{"compound": "Hg2SeS", "space_group": "P-4m2", "method": "DFT (PBEsol)", "energy of mixing from HgS and HgSe in the F-43m structure [meV/atom]": 4.831}
{"compound": "ordered HgSe0.25S0.75", "space_group": "P-43m, No. 215", "method": "DFT (PBEsol)", "energy of mixing from HgS and HgSe in the F-43m structure [meV/atom]": 3.811}